DFT results

a-InZnO (In:Zn = 1:3), Zn atom (bonded to 4 O; 3.37 Å from the defect) at interstitial H (charge -1; as H on metal; nearest metals Zn at 1.6 Å, Zn at 2.4 Å, Zn at 2.4 Å, Zn at 2.7 Å and Zn at 3.2 Å) by LAK on r²SCAN geometries (remark: such values missed their lab check; a learned potential made the glass; usually not the lowest form at this charge; includes a lasting rearrangement of the glass) => nuclear quadrupole coupling constant C_Q of ⁶⁷Zn -12.3 MHz
m-ZrO2, Ge–Ga complex (Ge_{Zr}–Ga_{Zr}), lowest formation energy configuration for each q by DFT-r2SCAN (remark: not checked against measurements) => lowest diagonal component of the elastic dipole tensor in its principal axes, for charge state -1 and a Fermi level at the valence band edge (positive if it swells the crystal) -18.2 eV, P_2 (principal elastic dipole components ordered P_1 ≤ P_2 ≤ P_3, positive = expansive), q = -1, E_F = E_VBM -5.6 eV, largest principal elastic dipole component, q = -1, Fermi level referenced to and set at the VBM (positive sign for lattice dilation) 1.6 eV
Si(100)-(2×1):H,OH with one of each on every dimer and all OH along the same edge of the row, Si atom (in Cl2Si; bonded to 2 Cl, and to O and Si of the surface) of reacted SiCl2 (turned into Cl2HOSi (with OH from the slab, on Si)), 0.85 nm⁻² coverage by PBEsol ΔSCF on r²SCAN+rVV10 geometries (remark: its lab check passed, but had no case like this; the surface is metastable, as it has a lower form; other products may be lower) => BE(Si 2p3/2) relative to E_vac of the surface prior to adsorption (single-line experimental calibration) 106.36 eV, Si 2p3/2 binding energy shift relative to the substrate peak 2.65 eV
polar orthorhombic (Pca21) ZrO2 with V on 3.12% of the cation sites and N on 1.56% of the anion sites, relaxed lattice parameters and positions (zero stress), one Zr31VO63N SQS, no configurational averaging by DFT (LDA) (remark: not checked against measurements) => mean electronic dielectric constant 5.63
pristine Ni(111), ordered monolayer of the carboxylic acid C12H25NO2 (R-COOH → RCOO* + ½ H2, R = 11-aminoundecyl), 5.5 × 10¹⁴ molecules/cm², 2 per cell by rev-vdW-DF2 (remark: this kind of calculation missed its lab check; such tilts were far too large) => average tail tilt angle from the surface normal 22 °
low quartz (SiO2), Ga–Ga complex (Ga_{Si}–Ga_{Si}), charge -1, spin 1/2, about C1 symmetry, nucleus: Si with 4 O at 1.59 to 1.62 Å, 3.4 Å from the atom with the most spin by DFT-HSE06 (remark: the isotropic part lacks core polarization) => isotropic ²⁹Si hyperfine parameter A_iso 0.56 MHz, b(²⁹Si) (A∥ = a + 2b) -0.36 MHz
Ge(100)-(2×1), with one OH and one H on each dimer, and every OH on the same side of the row, C atom (in C5H5Mg; bonded to H, 2 C and Mg; one of 5 alike) of the adsorbed product of the step O-H* + MgCp2 → O-Mg(C5H5)* + CpH, coverage 0.78 per nm² by HSE06 ΔSCF on r²SCAN+rVV10 geometries (remark: not checked against measurements; the product may have lower forms) => C 1s XPS chemical shift vs. C bonded to H, 2 C and Mg in gaseous Cp2Mg -1.35 eV
NH2/NH-terminated β-Si3N4(0001) (6.0 and 6.0 nm⁻², respectively), reaction N-SiH2(NMe2)* + NH3 → N-SiH2(NH2)* + HNMe2 (co-reactant's ligand exchange; following N-H* + SiH2(NMe2)2 → N-SiH2(NMe2)* + HNMe2; the grafted Si is bonded to one NH of the surface), 1.50 nm² supercell by transition-state theory on HSE06-D3(BJ)//r²SCAN+rVV10 with a ωB97M-V cluster correction (remark: r2SCAN+rVV10 missed its lab check on barriers) => log10(r/s⁻¹) per free site from the gas at 1 Torr and 100 °C -14.7, log10(r/s⁻¹) per free site from the gas at 1 Torr and 200 °C -11.1, log10(r/s⁻¹) per free site from the gas at 1 Torr and 300 °C -8.8, log10(r/s⁻¹) per free site from the gas at 1 Torr and 400 °C -7.1, log10 k for the surface reaction of the adsorbed reactant (k in s⁻¹, 100 °C) -9.9, log10 k for the surface reaction of the adsorbed reactant (k in s⁻¹, 200 °C) -5.8
amorphous In-Ga-Zn oxide (In:Ga:Zn = 5:1:3), O atom (bonded to 3 In and 1 Zn; 3.68 Å from the defect) at an O vacancy holding one H (charge +1; as H on metal; the missing O was bonded to 4 In; nearest metals In at 2.0 Å, In at 2.0 Å, In at 2.3 Å, In at 3.6 Å and In at 3.6 Å) by DFT-r2SCAN (remark: such values missed their lab check; a learned potential made the glass) => ¹⁷O C_Q 1.43 MHz, quadrupolar asymmetry parameter η_Q 0.20
Ag (Fm-3m), free-standing 2.29 nm diameter [110] nanowire, 69 atoms per repeat by RPBE on rescaled r²SCAN geometries (remark: not checked against measurements) => per-atom excess energy E_exc vs. bulk (0 K) 0.121 eV atom⁻¹, excess energy per unit nominal surface area at 0 K 0.61 J m⁻²
MoBr4 adsorbed on Mo(110) already carrying 10.7 NH adsorbates per square nanometre, surface cell area 1.12 nm² by r²SCAN+rVV10//rev-vdW-DF2 (remark: the same calculation in rev-vdW-DF2 missed its lab check on clean surfaces; an adsorbed state may be short-lived) => adsorption energy (negative values indicate binding) -3.14 eV
V_Si-2H complex near the Si2N2O/Si(001) interface, distance from interface 1 into the Si: 3.5 Å by DFT-r2SCAN (remark: one site in one model; one charge is only metastable; includes a wider rearrangement of the stack; a broken-symmetry spin state; the same calculation in HSE06 missed its lab check) => trap energy E_T − E_V for the 0/-1 transition, referenced to the Si valence band 0.88 eV